When lithium yttrium bromide (Li3YBr6) (space group Fm-3m) is calculated with r2SCAN, the density is 3.113 g/cm³, the mean distance to the nearest neighbour is 2.889 Å, the lattice constant a is 10.79 Å and the mean distance from the Li site to its first shell of neighbours is 3.582 Å.
When V6GaSn (space group Pm-3) (spins antiparallel between neighbouring (111) planes) is calculated with PBEsol, the density is 7.348 g/cm³ and the mean distance to the nearest neighbour is 2.386 Å.
When ScTaGa2 (space group Pmn21) is calculated with PBEsol, the density is 8.705 g/cm³, the mean distance to the nearest neighbour is 2.580 Å, the lattice constant a is 3.698 Å, the lattice constant b is 7.267 Å, the lattice constant c is 5.187 Å and the mean distance from the Ga site to its 9 nearest neighbours is 2.716 Å.
When PbCdGeSe4 (space group I-4) is calculated with PBEsol, the density is 5.544 g/cm³, the mean distance to the nearest neighbour is 2.496 Å, the lattice constant a is 6.770 Å, the lattice constant c is 9.254 Å and the mean distance from the Se site to its 3 nearest neighbours is 2.659 Å.